The H(i)–Al(Mg) pair in rock-salt MgO (global-minimum configuration found for each charge state) was studied in HSE (remark: not checked against measurements), where its change in defect formation energy at -1.5% volumetric strain under hydrostatic deformation, charge state 0 equals 106 meV, its change in defect formation energy at +1.5% volumetric strain under hydrostatic deformation, charge state 0 equals -105 meV, its change in defect formation energy at -2% biaxial strain in the (001) plane, most favorable orientation, charge state 0 equals -5 meV, its change in defect formation energy at +2% biaxial strain in the (001) plane, most favorable orientation, charge state 0 equals -312 meV, its change in defect formation energy at -1% strain under uniaxial stress along [110] for charge state 0, most favorable orientation equals 8 meV and its change in defect formation energy at +1% strain under uniaxial stress along [110] for charge state 0, most favorable orientation equals -84 meV.
a Si dangling bond (backed by two Si and one O) near the interface of HfO2/SiO2 on Si(001) (0.5 Å into the Si from interface 4, the lower (001) face of Si against SiO2) was studied in HSE (remark: one site in one model), where its total spin magnetisation in charge state -1 equals 0.00 Bohr magnetons, its nearest-neighbor distance of the Si atom, to O, charge state -1 equals 1.697 Å and its atomic charge of Si in the intrinsic atomic orbital basis, charge state -1 equals 0.20 e.